GeSiSe$_{3}$ (space group P$\bar{3}$1m, No. 162) / r2SCAN+rVV10 / shortest Si–Se distance 2.27 Å / shortest Ge–Se distance 2.73 Å
ZnMg$_{3}$Ba (space group P6$_{3}$/mmc, No. 194) / r2SCAN meta-GGA / shortest Mg–Zn distance 2.73 Å / shortest Ba–Mg distance 3.62 Å
Ir$_{4}$NiMn$_{3}$ (space group Pmmm, No. 47) / r2SCAN meta-GGA / shortest Mn–Ir distance 2.61 Å / shortest Ni–Ir distance 2.62 Å
Sn$_{2}$Ni (space group P$\bar{1}$, No. 2) / r2SCAN meta-GGA / shortest Ni–Sn distance 2.55 Å
HgS$_{2}$O$_{7}$ (space group P2$_{1}$/c, No. 14) / r2SCAN meta-GGA / shortest S–O distance 1.45 Å / shortest Hg–O distance 2.29 Å
Sn$_{4}$CuNi$_{2}$ (space group R$\bar{3}$m, No. 166) / r2SCAN meta-GGA / shortest Ni–Cu distance 2.50 Å / shortest Ni–Sn distance 2.58 Å
RhCu$_{2}$BaF$_{8}$ (space group C2/m, No. 12) / r2SCAN+U / shortest Cu–F distance 1.89 Å / shortest Rh–F distance 1.97 Å / shortest Ba–F distance 2.68 Å
GaInZn$_{2}$Sr (space group Imm2, No. 44) / r2SCAN meta-GGA / shortest Zn–Ga distance 2.50 Å / shortest Zn–In distance 2.69 Å / smallest zinc–zinc separation d$_{min}$ 2.70 Å / shortest Sr–Ga distance 3.35 Å
Sc6RhCu2 (space group Immm) / r2SCAN meta-GGA / smallest copper–copper separation d$_{min}$ 2.25 Å / shortest Sc–Cu distance 2.63 Å / shortest Sc–Rh distance 2.70 Å
NiSr$_{3}$TlO$_{6}$ (space group C2/c, No. 15) / r2SCAN+U / shortest Ni–O distance 1.92 Å / shortest Tl–O distance 2.21 Å / shortest Sr–O distance 2.52 Å
YSr$_{2}$GeS$_{5}$ (space group Cmc2$_{1}$, No. 36) / r2SCAN meta-GGA / shortest Ge–S distance 2.24 Å / shortest Y–S distance 2.62 Å / shortest Sr–S distance 3.02 Å
Ir$_{4}$Rh$_{5}$W (space group P1, No. 1) / r2SCAN meta-GGA / shortest Rh–Ir distance 2.66 Å / shortest W–Ir distance 2.66 Å / smallest iridium–iridium separation d$_{min}$ 2.67 Å / smallest rhodium–rhodium separation d$_{min}$ 2.67 Å
CeTlK$_{2}$S$_{4}$ (space group P2/m, No. 10) / r2SCAN+rVV10 / shortest Tl–S distance 2.78 Å / shortest Ce–S distance 2.80 Å / shortest K–S distance 3.15 Å
SnCs$_{2}$O$_{2}$ (space group P2$_{1}$2$_{1}$2$_{1}$, No. 19) / r2SCAN+rVV10 / shortest Sn–O distance 2.00 Å / shortest Cs–O distance 2.94 Å
MnRh6Ir (space group P4/mmm) / r2SCAN meta-GGA / smallest rhodium–rhodium separation d$_{min}$ 2.67 Å / shortest Rh–Ir distance 2.68 Å / shortest Mn–Rh distance 2.69 Å
ZnAgMg$_{4}$ (space group I422, No. 97) / r2SCAN meta-GGA / shortest Ag–Zn distance 2.66 Å / shortest Mg–Ag distance 2.84 Å